Calculated properties

compound	symmetry	system	method	result
HfNb2B4	Immm	neutral missing B atom (v_B) (3-fold site), 35-atom host supercell	HSE06	density of states within about 0.4 eV of the Fermi energy 0.184 states/eV per atom
NiIn6	P4/mmm	Pb-on-In substitution (Pb_In) (site 3 of 3), 1 out of 24	PBEsol	density of states within about 0.4 eV of the Fermi energy 0.494 states/eV per atom
Hf2CuAs4	P-4m2	-	r2SCAN	density of states within about 0.4 eV of the Fermi energy 0.205 states/eV per atom
Sc4As2PSe	P2/m	-	LDA	density of states within about 0.4 eV of the Fermi energy 0.294 states/eV per atom
L11 PtCu	R-3m	Mg substituting for Pt, 1 in 16	N12	density of states within about 0.4 eV of the Fermi energy 0.469 states/eV per atom
Sr2Pt4CuAl3	P-4m2	-	WC	density of states within about 0.4 eV of the Fermi energy 0.435 states/eV per atom
NiAuSn4	P4/mmm	neutral C interstitial, 24-atom cell	PBEsol	density of states within about 0.4 eV of the Fermi energy 0.446 states/eV per atom
Fe2PtNi2	P4mm	-	r2SCAN	density of states within about 0.4 eV of the Fermi energy 0.784 states/eV per atom; degree of spin polarisation around EF -56.76 %; largest local magnetic moment (spin contribution) 3.205 μB
Mn4NiAuN2	P-6m2	Co-on-Ni substitution (Co_Ni), 1 out of 4	WC	density of states within about 0.4 eV of the Fermi energy 0.641 states/eV per atom; degree of spin polarisation around EF -32.07 %; net spin magnetic moment per cell 46 μB; largest local magnetic moment (spin contribution) 2.730 μB
HfNb2Mo3	P4/mmm	Ta-on-Nb substitution (Ta_Nb), 1 out of 8	BEEF-vdW	density of states within about 0.4 eV of the Fermi energy 1.060 states/eV per atom
HfCuAl5	P4/mmm	-	r2SCAN	density of states within about 0.4 eV of the Fermi energy 0.408 states/eV per atom
ordered LaIr2Ge0.5Si1.5	P-4m2	neutral native Ir interstitial (Ir_i), 30-atom host supercell	r2SCAN	density of states within about 0.4 eV of the Fermi energy 0.402 states/eV per atom